Computed values

With DFT-r2SCAN, we obtain for CaPd4Al3 (R-3m) a C$_{11}$ of 198 GPa, a C$_{12}$ of 92.6 GPa, a C$_{13}$ of 59.6 GPa, a C$_{33}$ of 76.8 GPa, a C$_{44}$ of 41.7 GPa and a C$_{14}$ of -11.8 GPa.
Calculations on monoclinic CsSbS$_{2}$ (P2$_{1}$/c) with r2SCAN+rVV10 yield a C$_{44}$ of 13.6 GPa, a C$_{55}$ of 8.1 GPa, a C$_{66}$ of 10.6 GPa, a C$_{15}$ of -6.0 GPa, a C$_{25}$ of -0.8 GPa and a C$_{35}$ of 4.3 GPa.